intermetallic PdZn3 (space group No. 139), neutral palladium monovacancy (V_Pd), Zn-rich case, periodic cell with 36 atoms by r2SCAN meta-GGA → ΔE_f 0.62 eV